We ran r2SCAN on cubic Be$_{4}$OTe$_{3}$ (P$\bar{4}$3m) and found that its density is 5.094 g/cm³, its mean distance to the nearest neighbour is 2.047 Å, its lattice constant a is 5.214 Å, its mean distance from Te to its 4 nearest neighbours is 2.445 Å and its mean distance from O to its 4 nearest neighbours is 1.807 Å.
When rhombohedral Ga$_{3}$InO$_{6}$ (R$\bar{3}$) is calculated with r2SCAN, the density is 6.368 g/cm³, the mean distance to the nearest neighbour is 1.939 Å, the lattice constant a is 5.200 Å, the lattice constant c is 14.03 Å and the mean distance from the Ga site to its 6 nearest neighbours is 2.023 Å.